Simulation summary

TaH (No. 152) by r2SCAN → density 14.85 g/cm3, formation energy with respect to competing phases 31 meV/atom, electronic DOS g(E_F) 0.25 per eV per atom; vs experiment: TaH (phase not stated): density 15.1 g/cm³ (given as specific gravity)
LiTlBi₂ (No. 123) by r²SCAN+rVV10 → density 9.34 g/cm3, formation energy with respect to competing phases 77 meV/atom, cohesive energy 2.41 eV atom⁻¹, electronic DOS g(E_F) 0.38 per eV per atom
Na₃TiOF₅ (No. 4) by r2SCAN → density 3.03 g/cm3, formation energy with respect to competing phases 2 meV/atom, cohesive energy 4.75 eV atom⁻¹
Zr₅Tc (No. 12) by r2SCAN → density 7.13 g/cm3, formation energy with respect to competing phases 35 meV/atom, cohesive energy 5.92 eV atom⁻¹, electronic DOS g(E_F) 1.12 per eV per atom
NaSi₂P₃ (No. 36) by r²SCAN+rVV10 → density 2.31 g/cm3, cohesive energy 3.84 eV atom⁻¹
BaYAuTe₃ (No. 63) by r2SCAN → density 6.89 g/cm3, formation energy with respect to competing phases -4 meV/atom, cohesive energy 4.19 eV atom⁻¹
beta-ZrNCl by r²SCAN+D4 → density 4.45 g/cm3, formation energy with respect to competing phases -189 meV/atom
LiMgB (No. 62) by r2SCAN → density 1.57 g/cm3, cohesive energy 3.20 eV atom⁻¹, electronic DOS g(E_F) 0.107 per eV per atom
LaAgTiO₄ (No. 129) by r2SCAN → density 6.37 g/cm3, formation energy with respect to competing phases 83 meV/atom, cohesive energy 6.07 eV atom⁻¹
Sc2Ta4O2Se11 (P-1) by r²SCAN+rVV10 → density 6.46 g/cm3, cohesive energy 5.49 eV atom⁻¹
Li3Fe2O5 (Immm) by r2SCAN → density 4.21 g/cm3, cohesive energy 4.68 eV atom⁻¹, electronic DOS g(E_F) 0.11 per eV per atom
Ac₂Cu₂I (No. 187) by r²SCAN+rVV10 → density 7.89 g/cm3, formation energy with respect to competing phases -77 meV/atom, cohesive energy 4.15 eV atom⁻¹, electronic DOS g(E_F) 0.48 per eV per atom
NaFe₂As₂ (No. 139) by r2SCAN → density 4.85 g/cm3, formation energy with respect to competing phases -11 meV/atom, cohesive energy 3.53 eV atom⁻¹, electronic DOS g(E_F) 0.15 per eV per atom
SrAcAlO4 (Cmcm) by r2SCAN → density 7.24 g/cm3, formation energy with respect to competing phases 10 meV/atom, cohesive energy 6.31 eV atom⁻¹
K₂Cd₇ (No. 164) by r2SCAN → density 5.82 g/cm3, formation energy with respect to competing phases 45 meV/atom, cohesive energy 1.09 eV atom⁻¹, electronic DOS g(E_F) 0.39 per eV per atom
Mg₅Zn₃Ta₄O₁₈ (No. 143) by r²SCAN+rVV10 → density 6.86 g/cm3, formation energy with respect to competing phases 13 meV/atom, cohesive energy 6.14 eV atom⁻¹